First-principles data

clean Ru(0001) vs. amorphous SiO2 with 4.1 OH/nm², initial uptake of tricarbonyl(trimethylenemethane)ruthenium after the inhibitor benzaldehyde (100 Pa; a full layer wherever it stays), precursor at 10 Pa by transition-state theory on optB88-vdW//r2SCAN+rVV10 (no better than guessing on published processes) (remark: r2SCAN+rVV10 missed its lab check on sticking probabilities; first steps on ideal surfaces, not a film's selectivity; one patch of a glass that a learned potential made; the limits are for a further step that takes 1 s or no time; the reference surface relaxed to a lower form; the slab has a lower form; this approach missed its lab check on selectivity; uptake on Ru(0001) may be too high) => lower limit of log10 of the uptake rate on Ru(0001) over that on SiO2 (250 °C) -8.8, lower limit of log10 of the uptake rate on Ru(0001) over that on SiO2 (350 °C) -7.3, upper limit of log10 of the uptake rate on Ru(0001) over that on SiO2 (250 °C) -6.5, upper limit of log10 of the uptake rate on Ru(0001) over that on SiO2 (350 °C) -3.4